Calculated properties

| Compound | Space group | Case | Functional | Remark | Electron affinity [eV] |
|---|---|---|---|---|---|
| ZnSb$_2$ (001) | P2$_1$/c | t$_{film}$ = 8.6 Å | r²SCAN | - | 3.76 |
| Re2SSe2Te | P-1 | sheet, 2 layers | HSE06+D3 | - | 3.84 |
| SrAgTaS$_4$ (100) | P2$_1$/m | t$_{film}$ = 11.8 Å | GGA-PBEsol | - | 4.10 |
| BeHgS2 | I-42d | (110) surface, 5.8 Å film | TASK | - | 3.42 |
| CuSe2Cl | P21/c | sheet, 1 layer | r2SCAN+D3(BJ) | - | 4.73 |
| CdZn$_2$S$_3$ (100) | Imm2 | t$_{film}$ = 9.7 Å | HSE | - | 3.55 |
| RbNiBr$_3$ (11-20) | P6$_3$/mmc | t$_{film}$ = 7.2 Å | HSE | not the ground state | 3.26 |
| CsRb$_4$Br$_5$ (100) | Immm | t$_{film}$ = 9.8 Å | HSE12s | - | 1.43 |
| hexagonal diamond Si (10-11) | P6$_3$/mmc | slab thickness 7.3 Å, H-passivated | HSE | - | 3.46 |
| Mg2VI6 | C2/m | sheet, 2 layers | HSE12 | - | 2.41 |
| ZrMoO$_4$ (110) | I4$_1$/amd | t$_{film}$ = 8.8 Å | DFT-LDA | doubtful | 3.62 |
| Ga$_2$Ti$_2$O$_7$ (010) | P2$_1$/c | t$_{film}$ = 14.7 Å | HSEsol | - | 3.61 |
| BeHg$_3$Te$_4$ (100) | I-42m | t$_{film}$ = 15.7 Å | HSE | doubtful: the cells may differ in a second way, such as a distortion that only some of them made, so their differences needn't come from the stated change | 3.89 |
| geikielite (MgTiO3) | R-3 | (10-11) surface, 12.5 Å film | HISS | - | 2.01 |
| Li$_2$CaAg$_2$P$_2$ (10-11) | R-3m | t$_{film}$ = 10.9 Å | r2SCAN+D4+SOC | - | 3.07 |
| MgCN$_2$ (110) | I-42d | t$_{film}$ = 15.8 Å | vdW-DF2 | doubtful: the cells may differ in a second way, such as a distortion that only some of them made, so their differences needn't come from the stated change | 2.48 |